Calculated properties

single-atom Cl adsorbate on free-standing puckered SnS monolayer
functional: HSE06 hybrid DFT
remark: such sites, shapes and spins missed their lab check
height of the Cl atom above the sheet's outer atomic plane (charge 0): 2.32 Å
Bader charge of the Cl atom (charge 0): -0.62 e
net spin moment (charge -1): 0.0 μB
distance from the Cl atom to its nearest neighbour, Sn (charge -1): 2.50 Å
height of the Cl atom above the sheet's outer atomic plane (charge -1): 2.65 Å
Bader charge of the Cl atom (charge -1): -0.72 e